| Crystal | System | Method | Remark | Quadrupole coupling C_Q of ⁶⁷Zn [MHz] |
|---|---|---|---|---|
| amorphous InGaZnO4 | Zn atom (bonded to 4 O; 2.48 Å from the defect) at interstitial H (charge +1; as a hydroxyl; nearest metals Zn at 2.4 Å, Zn at 2.5 Å, Zn at 2.5 Å, In at 2.7 Å and Ga at 2.9 Å) | HSE06 on r²SCAN geometries | such values missed their lab check; a learned potential made the glass | -27.0 |